Simulation summary

AgH2N in P-421m by DFT (LDA) (remark: without LO-TO splitting) => highest-frequency Γ mode without LO–TO splitting 3173 cm⁻¹
Ge5SSe2Te2 in R3m by DFT-HSE06 => formation enthalpy -0.10 eV/atom